According to r²SCAN, a Ga atom (bonded to 4 O; 3.07 Å from the defect) at an O vacancy (charge +2; the missing O was bonded to 2 Ga and 1 Zn; nearest metals Zn at 2.8 Å, Ga at 3.0 Å, Ga at 3.1 Å, Ga at 3.1 Å and Zn at 3.1 Å) in a-InGaZnO4 (low density, 5.24 g/cc) (remark: not checked against measurements; a learned potential made the glass; includes a lasting rearrangement of the glass; without the cell's charged background, about 0.2 eV higher per unit of positive charge; with the core hole its sign may differ) has a Ga 1s binding energy shift in the initial-state approximation, relative to the Ga mean in the pristine film of 0.30 eV and a defect-induced initial-state shift in the Ga 1s binding energy of the same atom of 0.34 eV. At the r²SCAN level, a Ga atom (bonded to 4 O; 3.85 Å from the defect) at an O vacancy holding two H (charge +2; as one H on metal and a hydroxyl; the missing O was bonded to 1 Ga and 3 Zn; nearest metals Ga at 1.7 Å, Zn at 2.1 Å, Zn at 2.2 Å, Zn at 2.7 Å and Ga at 3.0 Å) in amorphous In-Ga-Zn oxide (In:Ga:Zn = 1:3:2) (remark: not checked against measurements; a learned potential made the glass; includes a lasting rearrangement of the glass; without the cell's charged background, about 0.2 eV higher per unit of positive charge; with the core hole its sign may differ) shows a Ga 1s binding energy shift in the initial-state approximation, relative to the Ga mean in the pristine film of 0.22 eV and a defect-induced initial-state shift in the Ga 1s binding energy of the same atom of 0.11 eV.